| Compound | Space group | System | Functional | Remark | Result |
|---|---|---|---|---|---|
| α-alumina | R-3c, rhombohedral | O vacancy defect, in its lowest form at each charge | r2SCAN | not checked against measurements | relaxation volume (charge 0) -1.0 Å³; slope of the formation energy with tensile biaxial strain in the (001) plane (charge 0) 28 meV/%; slope of the formation energy with tensile strain under uniaxial stress along [100] (charge 0, minimum over orientations) -6 meV/%; slope of the formation energy with tensile strain under uniaxial stress along [100] (charge 0, maximum over orientations) 18 meV/% |
| gas-phase reaction SiMe2Cl2 → SiMeCl2 + Me | - | - | PBE0-D3(BJ) | - | Si-C distance to the leaving ligand in the reactant 1.850 Å; total Wiberg-Mayer bond order to the leaving ligand 0.89; relaxed force constant of the bond that breaks 305 N/m; Bader charge on the leaving ligand in the reactant -0.67 e; electronic dissociation energy to unrelaxed fragments 425 kJ/mol |
| HCOO(ads) → HCO(ads) + O(ads) on the Rh(111) surface | - | - | rev-vdW-DF2 | - | C-O distance in the transition state (breaking bond) 1.78 Å; magnitude of the transition state's imaginary frequency (rigid slab) 379 cm-1; net Bader charge on the adsorbate in the transition state -0.81 e; zero-point correction to the forward barrier -0.08 eV |
| Mo | Im-3m | cleavage on the (100) plane, cut between atomic planes 1.58 Å apart, reconstructed in a cell of 4.46 × 4.46 Å | r2SCAN+rVV10 on r2SCAN geometries | not checked against measurements; r2SCAN probably overstates the clean faces' magnetism | relaxed work of separation (both faces together, for the lowest structure found in r2SCAN) 7.51 J/m² |
| amorphous oxide with a metal composition of In:Ga:Zn = 1:3:2 | - | In atom (neighbours O at 2.07, 2.07, 2.12, 2.18 and 2.21 Å; nearest metal Zn at 3.03 Å; 4.06 Å from the defect) at an O vacancy (charge +1; the missing O was bonded to 2 In, 1 Ga and 1 Zn; nearest metals In at 1.7 Å, Ga at 1.8 Å, Zn at 2.6 Å, In at 2.6 Å and Ga at 3.7 Å) | r2SCAN | a learned potential made the glass; this form is never the stable one in HSE06 | net s spin on the atom (in its PAW sphere) -0.001 electrons; net p spin on the atom (in its PAW sphere) -0.001 electrons; net d spin on the atom (in its PAW sphere) 0.001 electrons |
| hexagonal molybdenum monocarbide | P-6m2, hexagonal | Co replacing Mo | PBEsol on r2SCAN geometries | not checked against measurements | solution energy (against bulk Co and bulk Mo) 2.36 eV |
| tetragonal (P42/nmc) Hf0.5Zr0.5O2 with Gd on 6.25% of the cation sites and compensating vacancies on 1.56% of the O sites | - | clamped to the polar phase's (001) plane at -2% biaxial strain, in its own lowest orientation, one quasi-random Hf15Zr15Gd2O63 cell | r2SCAN+rVV10 | not checked against measurements | shortest edge of the pseudocubic cell 4.957 Å; middle edge of the pseudocubic cell 5.163 Å; longest edge of the pseudocubic cell 5.201 Å |
| O vacancy with added H and F near the interface of amorphous HfO₂ on amorphous InGa₃Zn₂O₈ | - | 0.7 Å into the amorphous InGa3Zn2O8 from interface 1 | HISS | one site in one model; a metastable level in HSE06; the passivant doesn't stay bonded at the defect; the same calculation in HSE06 missed its lab check | transition level above valence band of amorphous InGa3Zn2O8 (+1/0) 2.63 eV |